According to r²SCAN, HfZrTiNi2Pd2As4 (space group Pm) has a Fermi-level DOS projected onto Hf 5d orbitals (per eV per Hf atom) of 0.23, a Fermi-level DOS projected onto Zr 4d orbitals (per eV per Zr atom) of 0.23, a Fermi-level DOS projected onto Ti 3d orbitals (per eV per Ti atom) of 0.56, a Fermi-level DOS projected onto Ni 3d orbitals (per eV per Ni atom) of 0.21, a Fermi-level DOS projected onto Pd 4d orbitals (per eV per Pd atom) of 0.078 and a Fermi-level DOS projected onto As 4s orbitals (per eV per As atom) of 0.006.